Computed values

AgBe6Au11O24 (No. 2) | r²SCAN+rVV10 | density: 8.91 g cm⁻³ | signed distance to the hull of all other phases (positive above): 14 meV atom⁻¹ | E_coh: 4.25 eV atom⁻¹